DFT results

Task: estimate the rev-vdW-DF2+U+SOC result for FeRuBa2O6 (Fm-3m) (-1.5% uniaxial strain along [111]).
Answer: computed band gap 0.00 eV

Q: What does LDA give for VZr2SSe5 (P3m1)?
A: The net moment is 0.12 μB per atom.

Task: estimate the rev-vdW-DF2 result for Lu2CCl2 (R-3m) (-2% uniaxial strain along [1-100]).
Answer: volume 19.9 Å³ per atom

Q: What does r²SCAN give for TaTiCo10 (Pmmm) (remark: doubtful)?
A: The net moment is 1.12 μB per atom.

Q: What does PBEsol give for Co6Hf3B3Si2Ge (Fmm2)?
A: The density of states within about 0.4 eV of the Fermi level is 0.517 states/eV per atom.

Q: What does r²SCAN give for In2PdRh (P4/mmm) (started as P4/mmm (form 1))?
A: The density of states within about 0.4 eV of the Fermi level is 0.418 states/eV per atom.

Task: estimate the HSE06 result for VZrHf2N4 (Pmmm) (at 6 GPa).
Answer: density of states within about 0.2 eV of the Fermi level 0.187 states/eV per atom, spin polarisation near the Fermi level -17.43 % and largest spin moment on one atom 2.058 μB

Task: estimate the PET-OMat-S (machine-learned potential) result for Sc4CAs2 (I4/mmm) (on the lattice of Sc4CSb2).
Answer: shear modulus (Hill average) 36.69 GPa, Young's modulus (Hill average) 85.35 GPa, elastic constant C11 128.8 GPa, elastic constant C12 -0.32 GPa, elastic constant C13 12.61 GPa and elastic constant C33 78.48 GPa